Calculated properties

Q: What does DFT (PBEsol) give for Cs2UBr6 in Fm-3m?
A: The net moment is 0.22 μB per atom.

Task: estimate the DFT (PBEsol) result for the (11-20) surface of Rh4Co in R-3m (5.3 Å film).
Answer: net moment 0.53 μB per atom

Q: What does r2SCAN+rVV10 give for MgFeF₄ in C2/c?
A: The net moment is 0.67 μB per atom.

Q: What does DFT (PBEsol) give for the GdMn₂Si₂ (100) surface in I4/mmm (film 5.8 angstroms in thickness)?
A: The net moment is 2.21 μB per atom.

Task: estimate the DFT (r2SCAN) result for the CoNi₂Zn (10-10) surface in R-3m (film 5.8 angstroms in thickness).
Answer: net moment 0.75 μB per atom

Task: estimate the DFT-LDA result for the (010) surface of MnFeB2 in Amm2 (8.7 Å film).
Answer: net moment 1.01 μB per atom

Task: estimate the DFT (r2SCAN) result for cotunnite-type MnF2 in Pnma (remark: not the ground state).
Answer: net moment 1.67 μB per atom

Task: estimate the DFT (r2SCAN) result for MoFe₄Rh in F-43m (remark: doubtful).
Answer: net moment 1.52 μB per atom

Q: What does DFT (r2SCAN) give for the (11-20) surface of Ru2Co3Ni2 in R3m (3.8 Å film)?
A: The net moment is 1.46 μB per atom.

Q: What does DFT (r2SCAN) give for the MnGaB (110) surface in Cmmm (film 8.3 angstroms in thickness)?
A: The net moment is 0.69 μB per atom.

Q: What does DFT (r2SCAN) give for TiCo4Au in F-43m (remark: doubtful)?
A: The net moment is 0.96 μB per atom.

Task: estimate the hybrid DFT (HSE06) result for the (11-20) surface of BaMoF6 in R-3m (7.5 Å film).
Answer: net moment 0.25 μB per atom